First-principles data

Formula  Space group  System  Theory  Remark  Result
LaScGa2  Fm-3m  (110) facet, 10.0 Å thick film  LDA  -  density of states within about 0.2 eV of the Fermi energy 0.919 states/eV per atom
Ta4MoC4  I4/m  (100) facet, 10.4 Å thick film  r2SCAN  -  computed bandgap 0.0 eV
NaO2Cl  C2/c  (010) facet, 12.9 Å thick film  PBEsol  -  specific surface energy 0.2 J/m2
TiMo2  I4/mmm  -  HSE06  -  computed bandgap 0.0 eV
Hf6Al2N  Fm-3m  neutral C interstitial, 36-atom cell, from the pure elements  MACE-MPA-0 (machine-learned potential)  -  E_f -0.2 eV
CdZn3STe3  Pm  S_Te^0 (site 1 of 3), relative to the pure elements, supercell of 32 atoms  HSE06  doubtful: it includes the strain energy of another functional's geometry  E_f -0.4 eV
BaAu3Si  P4/nmm  -  PET-MAD-S 1.6 (machine-learned potential)  -  Hill shear modulus 25.50 GPa; isotropic Young's modulus in the Voigt–Reuss–Hill (VRH) scheme 68.37 GPa; elastic stiffness coefficient c11 90.52 GPa; elastic stiffness coefficient c12 51.44 GPa; elastic stiffness coefficient c13 65.95 GPa; elastic stiffness coefficient c33 106.4 GPa
NaH2S2O4  C2  Br_S (3-fold site), 1/8 substitution  DSH  doubtful  computed widest DOS gap near the Fermi level EF 4.619 eV